Crystal  Symmetry  System  Theory  Result
(111) Ti6Ga2O surface  Fm-3m, No. 225  13.9 Å thick film  r²SCAN  theoretical energy band gap 0.00 eV
InSbS2Se  P21/m  sheet, 1 layer  HSE06+D3  mean nearest-neighbor separation 2.460 angstrom; thickness between the outermost atoms 5.733 angstrom; cell length a 5.408 angstrom; b-axis lattice constant 8.144 angstrom